Calculated properties

At the PBE0-D3(BJ) level, the gas-phase reaction PH2Cl → PH2 + Cl shows a bond dissociation energy at 298 K (as an enthalpy) of 325.6 kJ/mol and a reaction entropy at 298 K and 1 bar of 122 J/(mol K).
At the r2SCAN ΔSCF on HSE06 geometries level, a Si atom (bonded to 4 O at 1.59 to 1.66 Å; 1.7 Å into the amorphous SiO2 from the SiO2/HfO2 interface nearest the channel's lower face) in a stack of HfO2/SiO2 (La-doped) on Si(001) (remark: atoms' shifts narrowly missed their lab check; one small model of the interface; the frozen core made Si's shifts 12% too large in test molecules; includes this model's interface dipole) shows a ΔE_B(Si 2p) referenced to the average line position inside the silicon of 4.19 eV.
At the DD-PBE0 on HSE06 geometries level, interstitial N in 3C-SiC (space group F-43m) (3C polytype, charge +2, spin 1/2, about C2v symmetry, nucleus: Si with 3 C at 1.83 to 1.86 Å and 1 N at 1.85 Å, 1.85 Å from the atom with the most spin, mean of 2 alike) shows a Voronoi spin population of the atom of 0.000 electrons.
According to optB88-vdW//rev-vdW-DF2, the reaction RuH* → Ru* + H* on Ru/Si-terminated CsCl-type RuSi(110) (remark: the same calculation in rev-vdW-DF2 missed its lab check) has an intrinsic activation energy of the surface step, from the adsorbed reactant of 0.47 eV.
According to DFT-r2SCAN, polar orthorhombic (Pca21) Hf0.5Zr0.5O2 with C on 3.12% of the cation sites (zero stress, one Zr16Hf15CO64 special quasirandom structure (SQS)) (remark: not checked against measurements) has a one third of the trace of the optical dielectric tensor of 4.80.
At the PBE0-D3(BJ)//ωB97X-D3(BJ) level, the gas-phase reaction e + C2H → CH + C⁺ + 2e (parent molecule: ethynyl radical) (remark: not checked against measurements) shows a 0 K thermochemical threshold energy of 19.24 eV.
At the RPBE//rev-vdW-DF2 level, N(CH3)2* + HCOOH* → HN(CH3)2* + HCOO* on W(110) (remark: not checked against measurements) shows an energy of reaction with all species adsorbed separately of -0.51 eV.
According to DFT-r2SCAN, a pair made of sulfur incorporated on the oxygen sublattice and a sodium interstitial in alpha-quartz silica (space group P3221) (charge state -1) has a net atomic charge from Bader analysis for one O atom 3.3 Å from the center of the defect of -1.64 e, a net atomic charge from Bader analysis for one O atom 3.5 Å from the center of the defect of -1.64 e, a net atomic charge from Bader analysis for one O atom 3.8 Å from the center of the defect of -1.64 e, a net atomic charge from Bader analysis for one O atom 4.1 Å from the center of the defect of -1.64 e, a net atomic charge from Bader analysis for one O atom 4.4 Å from the center of the defect of -1.65 e and a net atomic charge from Bader analysis for one Si atom 4.4 Å from the center of the defect of 3.03 e.
According to DFT-r2SCAN, a freestanding 3.1 nm (111) film of Cu (copper) (space group Fm-3m) (15 layers of atoms, upper face decorated with ordered fluorine adatoms (9 nm⁻²), J ∥ [10-1], T = 300 K, decomposed by projected weight in spheres around the atoms) has a G_surf/G_total (ballistic, surface states having over 75% of their weight within 5 Å of the surface) of 0.0 %.
At the ωB97M-V//PBE0-D3(BJ) level, the gas-phase reaction WOF4 + NH3 → WOF3(NH2) + HF (remark: not checked against measurements) shows a ΔH(298 K) of reaction of 54.6 kJ/mol, a reaction Gibbs free energy at 298 K and 1 bar of 53 kJ/mol, a reaction Gibbs free energy at 500 K and 1 bar of 51 kJ/mol and a reaction Gibbs free energy at 700 K and 1 bar of 47 kJ/mol.
According to ωB97X-D3(BJ), gaseous LaCl3(NH3)⁻ (doublet, anion of: amminetrichlorolanthanum) has a Hirshfeld ρ_spin(NH3) of 0.08.
According to HSE06+rVV10 on r2SCAN+rVV10 geometries, one Li atom on free-standing monolayer 1T-HfSe2 with one Se vacancy in the upper face (remark: not checked against measurements; may not be converged; a trap on the path costs more to leave) has an energy barrier for penetration through the sheet from above, measured from the landing site of 1.55 eV and a through-sheet diffusion barrier from below, starting at the landing site of 1.68 eV.
According to RPBE on r2SCAN+rVV10 geometries, single Ca atom on unsupported 1H-phase MoS2 monolayer with one Mo atom removed (remark: not checked against measurements; a trap on the path costs more to leave; assumes that the spin changes freely; leaving the opening costs more) has a penetration barrier through the sheet from the landing site of 0.51 eV.
At the r2SCAN-D4/SMD//B3LYP-D4 with no outer waters and a literature proton hydration energy level, the aqueous equilibrium [Fe(C3H4N2)(H2O)5]³⁺ ⇌ [Fe(C3H4N2)(OH)(H2O)4]²⁺ + H⁺ (ligand, in any protonation state: pyrazole) (remark: the same calculation in ωB97M-V/SMD missed its lab check; the method's mean absolute error on like measurements is 4.0 log units) shows a pK_a at 25 °C of -7.0.
According to PBEsol on HSE06 geometries, an indium vacancy defect in InGaZnO4 (IGZO) (space group P2/m) (Ga and Zn ordered in rows, charge 0, spin 1/2, on the In site with 6 O at a mean 2.19 Å, about C1 symmetry, nucleus: O with 1 Ga at 1.87 Å and 2 Zn at 1.95 to 1.97 Å, 3.55 Å from the atom with the most spin) (remark: the state is in doubt) has a ¹⁷O A_iso of -3.94 MHz, an anisotropic ¹⁷O hyperfine coupling constant b (A∥ = a + 2b) of -3.86 MHz, an electric quadrupole interaction constant eQV_zz/h of O-17 of 2.77 MHz and a Voronoi spin population of the atom of 0.022 electrons.
At the PBE0-D3(BJ)//ωB97X-D3(BJ) level, gaseous TiMe3⁻ (triplet, anion of: trimethyltitanium) (remark: the singlet is spin-contaminated, so the true gap may differ much; a ground state's spin is unsure) shows a ΔE_elec(singlet − triplet) of 0.18 eV.